DFT results

With r2SCAN+rVV10, we obtain for a supported Ni_6 cluster on NH2- and NH-covered β-Si3N4(10-10) (4.5 and 4.5 per nm², respectively) (most stable three-dimensional or standing geometry) (remark: an atom lies within the surface) a shortest Ni-Ni distance in the cluster of 2.22 Å, a shortest adsorbate–N(surface) distance of 1.96 Å, a net Bader charge of the cluster of -0.13 e, a μ_spin(cluster), Hirshfeld of 5.8 μ_B and an E_adh (vs. isolated cluster at its as-adsorbed geometry, positive if bound) of 4.04 eV.